DFT results

Task: estimate the DFT-LDA result for AuZrMg (space group P-62m, #189) (lattice fixed to that of MgZrPd).
Answer: density of states within about 0.2 eV of the Fermi level 0.759 states/eV per atom

Q: What does rev-vdW-DF2 give for Bi2W (space group I4/mcm, #140)?
A: The density of states within about 0.2 eV of the Fermi level is 0.764 states/eV per atom.

Task: estimate the DFT (r2SCAN) result for Hg3Be2Se3Te2 (space group R3m) (at 4 GPa).
Answer: density of states within about 0.2 eV of the Fermi level 0.382 states/eV per atom

Q: What does DFT (PBEsol) give for Sc2C (space group P-3m1)?
A: The density of states within about 0.2 eV of the Fermi level is 0.911 states/eV per atom, the mean Fermi velocity is 2.115 10⁵ m/s, the elastic constant C11 is 188.5 GPa, the elastic constant C12 is 61.70 GPa, the elastic constant C13 is 16.85 GPa and the elastic constant C33 is 136.1 GPa.

Task: estimate the optPBE-vdW result for Mg2Y3 (space group P4/mmm) (at 1.5 GPa).
Answer: density of states within about 0.2 eV of the Fermi level 1.303 states/eV per atom

Q: What does r²SCAN+D3(BJ) give for 3R-Ta2CS2 (+1% biaxial strain parallel to (0001))?
A: The density of states within about 0.2 eV of the Fermi level is 0.265 states/eV per atom, the energy relative to the unstrained cell is 3.408 meV/atom and the mean in-plane stress, positive in tension is 3.421 GPa.

Task: estimate the DFT-LDA result for SnInNiPd (space group P4mm, #99).
Answer: density of states within about 0.2 eV of the Fermi level 0.381 states/eV per atom and mean Fermi velocity 6.674 10⁵ m/s

Task: estimate the WC result for HfPd4Sn3 (space group R-3m).
Answer: density of states within about 0.2 eV of the Fermi level 0.442 states/eV per atom

Task: estimate the DFT (r2SCAN) result for WRuO5 (space group Amm2, #38) (-0.75% biaxial strain parallel to (100)).
Answer: density of states within about 0.2 eV of the Fermi level 0.240 states/eV per atom, energy relative to the unstrained cell 2.938 meV/atom and mean in-plane stress, positive in tension -4.306 GPa

Task: estimate the TM result for GaMn6Ge (space group P4/mmm, #123).
Answer: density of states within about 0.2 eV of the Fermi level 0.749 states/eV per atom, spin polarisation near the Fermi level -11.86 % and largest spin moment on one atom 3.293 μB

Task: estimate the optB88-vdW result for PtTa7 (space group I4/mmm, #139).
Answer: density of states within about 0.2 eV of the Fermi level 0.705 states/eV per atom

Task: estimate the DFT-LDA result for NiSc (space group Pm-3m, #221).
Answer: density of states within about 0.2 eV of the Fermi level 0.684 states/eV per atom and mean Fermi velocity 5.758 10⁵ m/s

Task: estimate the DFT-LDA result for SnTaHfTe6 (space group P3m1, #156) (uniaxially strained by +1% along [11-20]).
Answer: density of states within about 0.2 eV of the Fermi level 0.520 states/eV per atom

Q: What does SCAN+rVV10 give for Pt7Fe2 (space group Fmmm, #69)?
A: The density of states within about 0.2 eV of the Fermi level is 0.660 states/eV per atom, the spin polarisation near the Fermi level is -22.11 % and the largest spin moment on one atom is 3.444 μB.

Q: What does EV93 give for Ga2Au2HfMg2 (space group R-3m, #166)?
A: The density of states within about 0.2 eV of the Fermi level is 0.381 states/eV per atom.

Task: estimate the DFT (PBEsol) result for TiTaRe3 (space group Fmm2) (at 10 GPa).
Answer: density of states within about 0.2 eV of the Fermi level 0.607 states/eV per atom

Q: What does DFT-LDA give for TiV2Si2C5 (space group P3m1, #156) (+1% biaxial strain parallel to (0001)) (remark: doubtful: the average over energy may be far from the value at the Fermi level itself, and can even change the other way)?
A: The density of states within about 0.2 eV of the Fermi level is 0.496 states/eV per atom.

Q: What does DFT (r2SCAN) give for W2NbGe2Si4 (space group Fmm2, #42) (uniaxially strained by -2.25% along [010])?
A: The density of states within about 0.2 eV of the Fermi level is 0.269 states/eV per atom, the energy relative to the unstrained cell is 10.50 meV/atom and the uniaxial stress, positive in tension is -10.78 GPa.

Q: What does DFT (PBEsol) give for Ni2Rh5 (space group I4/mmm, #139) (external pressure of 2 GPa)?
A: The density of states within about 0.2 eV of the Fermi level is 1.554 states/eV per atom, the spin polarisation near the Fermi level is -9.29 % and the largest spin moment on one atom is 0.271 μB.

Task: estimate the DFT (r2SCAN) result for Sn2GePb (space group P-6m2, #187) (-0.8% biaxial strain parallel to (10-10)).
Answer: density of states within about 0.2 eV of the Fermi level 0.139 states/eV per atom, energy relative to the unstrained cell 1.224 meV/atom and mean in-plane stress, positive in tension -0.674 GPa

Task: estimate the HSE06+D3(BJ) result for Pt3Se4Te2 (space group Cm, #8).
Answer: density of states within about 0.2 eV of the Fermi level 0.190 states/eV per atom

Task: estimate the DFT (PBEsol) result for Ca4Zn2N2BiSb (space group P4/mmm, #123).
Answer: density of states within about 0.2 eV of the Fermi level 0.101 states/eV per atom, shear modulus (Hill average) 49.01 GPa, Young's modulus (Hill average) 119.2 GPa, elastic constant C11 113.1 GPa, elastic constant C12 34.55 GPa and elastic constant C13 53.11 GPa

Task: estimate the WC result for AgCu (space group P4/mmm).
Answer: density of states within about 0.2 eV of the Fermi level 0.287 states/eV per atom and mean Fermi velocity 9.976 10⁵ m/s

Task: estimate the DFT (PBEsol) result for CuWBa2O6 (space group I4/mmm, #139) (-1% biaxial strain parallel to (001)).
Answer: density of states within about 0.2 eV of the Fermi level 0.105 states/eV per atom, spin polarisation near the Fermi level 3.92 %, largest spin moment on one atom 0.534 μB, energy relative to the unstrained cell 2.197 meV/atom and mean in-plane stress, positive in tension -2.692 GPa

Q: What does BEEF-vdW give for TaFeNi2 (space group P4/mmm)?
A: The density of states within about 0.2 eV of the Fermi level is 0.814 states/eV per atom, the mean Fermi velocity is 1.863 10⁵ m/s, the spin polarisation near the Fermi level is -90.40 %, the largest spin moment on one atom is 1.143 μB and the energy relative to the Amm2 structure is 1.54 meV/atom.

Q: What does DFT-LDA give for CoPd2ZrSi4 (space group Pm, #6)?
A: The density of states within about 0.2 eV of the Fermi level is 0.386 states/eV per atom.

Task: estimate the DFT-LDA result for Co4PtNi3 (space group C2/m) (-2.25% biaxial strain in the (100) plane).
Answer: density of states within about 0.2 eV of the Fermi level 1.157 states/eV per atom, spin polarisation near the Fermi level -65.23 % and largest spin moment on one atom 1.644 μB

Q: What does hybrid DFT (HSE06) give for LaRhP (space group P63/mmc)?
A: The density of states within about 0.2 eV of the Fermi level is 0.554 states/eV per atom.

Q: What does TM give for Cu2SnTe3 (space group Imm2) (+1.5% biaxial strain in the (010) plane, other dimensions held)?
A: The density of states within about 0.2 eV of the Fermi level is 0.129 states/eV per atom.

Q: What does LDA (VWN) give for Sc2PdZn (space group Fm-3m)?
A: The density of states within about 0.2 eV of the Fermi level is 0.655 states/eV per atom and the mean Fermi velocity is 4.345 10⁵ m/s.

Task: estimate the TPSS result for In3PtRh2Y3 (space group P-62m, #189) (remark: doubtful).
Answer: density of states within about 0.2 eV of the Fermi level 0.617 states/eV per atom

Q: What does DFT (PBEsol) give for Ru8Co (space group I4/mmm, #139)?
A: The density of states within about 0.2 eV of the Fermi level is 1.118 states/eV per atom, the shear modulus (Hill average) is 200.3 GPa, the Young's modulus (Hill average) is 500.9 GPa, the elastic constant C11 is 637.2 GPa, the elastic constant C12 is 123.3 GPa and the elastic constant C13 is 242.7 GPa.